First-principles data

Sc3Li2NaN3Cl3 (Cm, no. 8) (+2.4% biaxial strain in the (010) plane) was studied in DFT-PBEsol, where its ΔE vs. the undeformed cell equals 6.638 meV/atom and its mean in-plane stress (negative in compression) equals 2.874 GPa.

Co4WTi (F-43m, no. 216) (+2.25% biaxial strain in the (111) plane, other dimensions held) was studied in MACE-MPA-0 (machine-learned potential), where its ΔE vs. the undeformed cell equals 17.01 meV/atom and its mean in-plane stress (negative in compression) equals 9.302 GPa.

Fe2Mn (Fmmm, no. 69) (+4.5% shear strain between [001] and [100]) was studied in SevenNet-0 (machine-learned potential) (remark: doubtful: it relaxed to a cell whose proportions differ from the given one's by over 8%), where its ΔE vs. the undeformed cell equals 7.853 meV/atom and its τ_shear equals 5.162 GPa.

karrooite (MgTi2O5) (Cmcm) (+1% biaxial strain in the (001) plane) was studied in PET-MAD-S 1.6 (machine-learned potential), where its ΔE vs. the undeformed cell equals 2.449 meV/atom and its mean in-plane stress (negative in compression) equals 3.410 GPa.

Within GFN1-xTB (tight binding), Bi3TeSe2 (P-3m1) (-1.5% biaxial strain in the (0001) plane) is found to have a ΔE vs. the undeformed cell of 2.415 meV/atom and a mean in-plane stress (negative in compression) of -0.921 GPa.

Within DFT-PBEsol, ZnO (-1.6% biaxial strain in the (0001) plane) is found to have a ΔE vs. the undeformed cell of 4.111 meV/atom and a mean in-plane stress (negative in compression) of -3.506 GPa.

WGeSi (Cm, no. 8) (+3% uniaxial strain along [010], other dimensions held) was studied in MACE-MPA-0 (machine-learned potential), where its ΔE vs. the undeformed cell equals 18.71 meV/atom and its uniaxial stress σ (positive in tension) equals 13.28 GPa.

Within PET-OMat-S+D3(BJ) (machine-learned potential), natrite (Na2CO3) (-1.5% biaxial strain in the (001) plane) is found to have a ΔE vs. the undeformed cell of 2.023 meV/atom and a mean in-plane stress (negative in compression) of -1.903 GPa.